With PBEsol ΔSCF on r2SCAN+rVV10 geometries, we obtain for a C atom (bonded to H, O and 2 C) of intact adsorbed iPrOH on clean Rh(111) (θ = 1.01 nm⁻²) (remark: not checked against measurements) a core-level C 1s binding-energy shift (relative to C bonded to H, O and 2 C in gaseous iPrOH, after adding the adsorbate-free surface's work function) of -0.98 eV.